- orthorhombic Cs3RbPt2Bi4 (Amm2, #38): DFT (PBEsol) V/N 39 Å³ per atom
- orthorhombic La5As4Sb (Immm, #71), tellurium at the arsenic position (TeAs) (site 1 of 2), sublattice concentration 1/12: r2SCAN+SOC density of electronic states g(E) within roughly 0.4 eV on either side of the Fermi level 0.145 states/eV per atom
- triclinic Pd2CoNiSb8 (P-1, #2): DFT (PBEsol) formation energy per atom -0.3 eV atom⁻¹
- Ca2ZnNAs (P21/m), (010) surface, 5.7 Å film: HSE06 hybrid DFT theoretical E_gap 1.6 eV
- cubic RhPdCuIn (F-43m, #216): DFT (PBEsol) density of electronic states g(E) within roughly 0.4 eV on either side of the Fermi level 0.351 states/eV per atom
- orthorhombic CdHg2Te3 (F222, #22), (110)-oriented surface, film 9.0 angstroms in thickness: v2-sregTM workfunction 4.3 eV
- orthorhombic V13Pd3 (Amm2, #38), neutral vanadium vacancy (Vac_V) (site 1 of 7), 32-atom simulation cell: r2SCAN meta-GGA density of electronic states g(E) within roughly 0.4 eV on either side of the Fermi level 1.071 states/eV per atom
- SrMg4Ag2 (P42/mnm), (001) surface, 11.4 Å film: r2SCAN meta-GGA surface energy γ 0.8 J m-2